DFT results

Within r2SCAN, the La_Hf-N_O complex in hafnium zirconate in Pc (polar orthorhombic phase, alternating Hf/Zr (001) layers, charge state 0, O site coordinated by 2 Hf (2.12–2.24 Å) and 2 Zr (2.15–2.26 Å)) is found to have an atoms-in-molecules (AIM) charge of one zirconium atom 2.9 Å from the defect's center of 2.63 e, an atoms-in-molecules (AIM) charge of one oxygen atom 3.0 Å from the defect's center of -1.35 e, an O Bader charge averaged over 2 atoms located 3.1 Å from the center of the defect of -1.31 e, an atoms-in-molecules (AIM) charge of one oxygen atom 3.2 Å from the defect's center of -1.34 e, an atoms-in-molecules (AIM) charge of one oxygen atom 3.3 Å from the defect's center of -1.33 e and an atoms-in-molecules (AIM) charge of one oxygen atom 3.6 Å from the defect's center of -1.31 e.